DFT results

We ran HISS on an O vacancy with added 2 H near the interface of amorphous Al2O3 on SnO(001) (d_int = 2.7 Å (in SnO, from interface #1)) (remark: one site in one model; one charge is only metastable; the passivant doesn't stay bonded at the defect; includes a wider rearrangement of the stack; the same calculation in HSE06 missed its lab check) and found that its transition level above valence band of SnO (+4/+3) is -0.24 eV, its transition level above valence band of SnO (+2/+1) is 0.95 eV and its transition level above valence band of SnO (+1/0) is 1.43 eV.